Computed values

GGA-PBE gives ordered Sn<sub>0.5</sub>Ge<sub>0.5</sub>O<sub>2</sub> (Cmmm) (under +0.75% shear between [010] and [001]) an E<sub>strain</sub> of 0.138 meV atom⁻¹ and a shearing stress (τ) of 0.525 GPa. r2SCAN+D4 gives ordered Mg<sub>0.2</sub>Zn<sub>0.8</sub>O (C2/m) (+1.5% axial strain in the [001] direction) an E<sub>strain</sub> of 1.801 meV atom⁻¹ and a σ (uniaxial, tension positive) of 4.062 GPa. MEAM (force field) predicts that Fe<sub>2</sub>CoNi (P4mm) (+1.5% axial strain in the [110] direction) has an E<sub>strain</sub> of 1.091 meV atom⁻¹ and a σ (uniaxial, tension positive) of 2.100 GPa. rev-vdW-DF2 gives ordered Hg<sub>0.5</sub>Zn<sub>0.5</sub>Te (R3m) (ε<sub>biax</sub> = +3% in the (0001) plane) an E<sub>strain</sub> of 12.97 meV atom⁻¹ and an average of the two in-plane principal stresses (tension taken as positive) of 1.987 GPa.